First-principles data

r²SCAN predicts that tetragonal Mg2Zr2NiPtZn2 (P-4m2, tetragonal) has a reflectance (450 nm) of 47 %, a reflectance (550 nm) of 48 %, a reflectance (633 nm) of 48 % and a reflectance (650 nm) of 49 %.